Crystal & Space group & Case & Functional & Remark & Result \\
\hline
antifluorite Rb2Se & - & +2.4% (110) biaxial strain, out-of-plane dimension fixed & DFT (PBE) & - & mean NN distance 3.552 Å; shortest center-to-vertex distance in the Rb coordination polyhedron 3.552 Å; longest Rb–X distance (X = first-shell neighbor) 3.594 Å \\
Ca3O9SnTi2 & Cmmm & in the Pb3SnTi2O9 lattice & DFT (PBEsol) & - & mean NN distance 2.070 Å; average Ca-site bond length (12 nearest neighbors) 2.814 Å \\
SnGeSeTe & Pm & +1.6% uniaxial strain along [010], other dimensions held & rev-vdW-DF2 & - & mean NN distance 2.733 Å; shortest center-to-vertex distance in the Te coordination polyhedron 2.751 Å; longest Te–X distance (X = first-shell neighbor) 3.533 Å \\
GdSi4Y & I-4m2 & +3.38% shear deformation between [001] and [100] & DFT (PBEsol) & - & mean NN distance 2.549 Å; shortest center-to-vertex distance in the Y coordination polyhedron 2.994 Å; longest Y–X distance (X = first-shell neighbor) 3.166 Å \\
SbP & - & sheet, +4.5% biaxial strain in its plane & DFT (PBE) & - & mean NN distance 2.497 Å; thickness d from the bottommost to the topmost atom 2.386 Å; shortest center-to-vertex distance in the Sb coordination polyhedron 2.590 Å; longest Sb–X distance (X = first-shell neighbor) 2.854 Å \\
La5O9Y & P3m1 & +1.5% (11-20) biaxial strain, out-of-plane dimension fixed & DFT (PBE) & - & mean NN distance 2.419 Å; shortest center-to-vertex distance in the Y coordination polyhedron 2.246 Å; longest Y–X distance (X = first-shell neighbor) 2.325 Å \\
CuTe & - & sheet, +1% biaxial strain in its plane & DFT (PBEsol) & - & mean NN distance 2.582 Å; thickness d from the bottommost to the topmost atom 3.776 Å; shortest center-to-vertex distance in the Cu coordination polyhedron 2.582 Å; longest Cu–X distance (X = first-shell neighbor) 2.680 Å \\
As3CsZn4 & P4/mmm & in the RbZn4As3 lattice & DFT (r2SCAN) & - & mean NN distance 2.648 Å; average Cs-site bond length (20 nearest neighbors) 3.963 Å \\
ZrNCl & - & sheet, -1.5% uniaxial strain in its plane, at right angles to a shortest lattice vector & DFT (r2SCAN) & - & mean NN distance 2.323 Å; thickness d from the bottommost to the topmost atom 6.256 Å; shortest center-to-vertex distance in the Zr coordination polyhedron 2.119 Å; longest Zr–X distance (X = first-shell neighbor) 2.177 Å; resulting in-plane strain in the transverse direction 0.652 % \\
AgScSe2 & I41/amd & +2% strain along [110], no Poisson relaxation & DFT (PBE) & - & mean NN distance 2.726 Å; shortest center-to-vertex distance in the Sc coordination polyhedron 2.706 Å; longest Sc–X distance (X = first-shell neighbor) 2.786 Å \\
AlO3Sc & R3c & +2% strain along [1-100], no Poisson relaxation & DFT (r2SCAN) & - & mean NN distance 1.921 Å; shortest center-to-vertex distance in the Al coordination polyhedron 1.876 Å; longest Al–X distance (X = first-shell neighbor) 2.000 Å \\
Hg2Pb2SeTe3 & Pm & in the Cd2Hg2SeTe3 lattice & DFT (PBEsol) & - & mean NN distance 2.850 Å; average Pb-site bond length (4 nearest neighbors) 3.063 Å \\
ordered PbS0.9Se0.1 & C2/m & +4.5% strain along [001], no Poisson relaxation & DFT (r2SCAN) & doubtful: the cells may differ in a second way, such as a distortion that only some of them made, so their differences needn't come from the stated change & mean NN distance 2.922 Å; shortest center-to-vertex distance in the S coordination polyhedron 2.895 Å; longest S–X distance (X = first-shell neighbor) 3.247 Å \\
AlPdY & P-62m & in the YNiAl lattice & DFT (PBEsol) & - & mean NN distance 2.666 Å; average distance from the Pd site to its first coordination shell 2.718 Å \\
Ga6S3Se2Te & - & two-dimensional crystal, +1.6% uniaxial strain along the shortest lattice vector & DFT (r2SCAN) & - & mean NN distance 2.423 Å; thickness d from the bottommost to the topmost atom 4.826 Å; shortest center-to-vertex distance in the Se coordination polyhedron 2.437 Å; longest Se–X distance (X = first-shell neighbor) 2.449 Å; resulting in-plane strain in the transverse direction -0.379 % \\
SnGeO4 & Cmmm & +1.5% biaxial strain in the (001) plane, other dimensions held & DFT (PBEsol) & - & mean NN distance 1.950 Å; shortest center-to-vertex distance in the O coordination polyhedron 1.917 Å; longest O–X distance (X = first-shell neighbor) 2.117 Å \\
Mg2SSe3Zn2 & P3m1 & +1% (0001) biaxial strain, out-of-plane dimension fixed & DFT (PBEsol) & - & mean NN distance 2.452 Å; shortest center-to-vertex distance in the Zn coordination polyhedron 2.333 Å; longest Zn–X distance (X = first-shell neighbor) 2.484 Å \\
Cd2HgZn3S6 & P3m1 & on the lattice of Mg2HgZn3S6 & DFT (r2SCAN) & - & mean NN distance 2.367 Å; average Cd-site bond length (4 nearest neighbors) 2.479 Å \\
LaO3Sc & P3m1 & - & DFT (PBEsol) & doubtful & mean NN distance 2.180 Å; average Sc-site bond length (4 nearest neighbors) 2.098 Å \\
C2GaInY6 & Fm-3m & in the Y6AlGaC2 lattice & DFT (PBEsol) & - & mean NN distance 2.611 Å; average In-site bond length (12 nearest neighbors) 3.410 Å \\
TiSn2SSe5 & P3m1 & -1.5% uniaxial strain along [11-20] & r2SCAN+D3(BJ) & doubtful: the cells may differ in a second way, such as a distortion that only some of them made, so their differences needn't come from the stated change & mean NN distance 2.618 Å; shortest center-to-vertex distance in the Se coordination polyhedron 2.572 Å \\
AgBiOTe & P4/nmm & +1.12% shear strain between [100] and [001] & DFT (PBEsol) & - & mean NN distance 2.607 Å; shortest center-to-vertex distance in the O coordination polyhedron 2.360 Å; longest O–X distance (X = first-shell neighbor) 2.368 Å \\
GeMg2S4Zn & P4mm & +3% shear deformation between [100] and [001] & DFT (r2SCAN) & doubtful: the cells may differ in a second way, such as a distortion that only some of them made, so their differences needn't come from the stated change & mean NN distance 2.510 Å; shortest center-to-vertex distance in the Ge coordination polyhedron 2.493 Å \\
Cl2Cu & - & two-dimensional crystal, under an in-plane biaxial strain of +2% & DFT (PBE) & - & mean NN distance 2.294 Å; thickness d from the bottommost to the topmost atom 2.695 Å; shortest center-to-vertex distance in the Cu coordination polyhedron 2.294 Å; longest Cu–X distance (X = first-shell neighbor) 2.294 Å \\
S2Se2VW & P-6m2 & in the WMoS2Se2 lattice & PBE+D3(BJ) & - & mean NN distance 2.442 Å; average V-site bond length (6 nearest neighbors) 2.464 Å \\
antiperovskite AlCLa3 & - & +3% (001) biaxial strain, out-of-plane dimension fixed & DFT (PBE) & - & mean NN distance 2.859 Å; shortest center-to-vertex distance in the C coordination polyhedron 2.601 Å; longest C–X distance (X = first-shell neighbor) 2.679 Å \\
CdMg2Pb & Pmm2 & -3% (100) biaxial strain, out-of-plane dimension fixed & DFT (PBE) & - & mean NN distance 3.070 Å; shortest center-to-vertex distance in the Cd coordination polyhedron 3.040 Å; longest Cd–X distance (X = first-shell neighbor) 3.373 Å \\
19H-CSi & - & +4.5% strain along [0001], no Poisson relaxation & DFT (PBEsol) & - & mean NN distance 1.901 Å; shortest center-to-vertex distance in the C coordination polyhedron 1.900 Å; longest C–X distance (X = first-shell neighbor) 1.965 Å \\
NbO6Sc2Sr & R32 & in the SrSc2TiO6 lattice & DFT (PBE) & - & mean NN distance 2.008 Å; average Nb-site bond length (3 nearest neighbors) 1.933 Å \\
ordered MoS1.5Se0.5 & - & two-dimensional crystal, under an in-plane biaxial strain of +1.2% & DFT (r2SCAN) & - & mean NN distance 2.433 Å; thickness d from the bottommost to the topmost atom 3.235 Å; shortest center-to-vertex distance in the Se coordination polyhedron 2.535 Å; longest Se–X distance (X = first-shell neighbor) 2.540 Å \\
GaIn2P2Sb & Imm2 & in the In2GaAs2Sb lattice & DFT (r2SCAN) & - & mean NN distance 2.538 Å; average P-site bond length (4 nearest neighbors) 2.583 Å \\
CdO6Zn5 & P-4m2 & in the MgZn5O6 lattice & DFT (PBE) & - & mean NN distance 1.987 Å; average Cd-site bond length (4 nearest neighbors) 2.176 Å \\